{"compound": "Zn at the coincidence interface of Rh(111) with cubic (3C) SiC(111) terminated by Si", "system": "areal solute density 1/0.75 nm⁻², commensurate 4:3 surface cells, θ = 30°, ε(SiC) = 0.7%, 0.7%", "method": "r2SCAN", "remark": "not checked against measurements; an idealized interface, with no sites tried inside the SiC; the conductor would break within itself first", "ΔE_seg (free surface) for a solute moving from a bulk Rh substitutional site onto the Rh fracture surface, negative if bound [eV]": -0.57}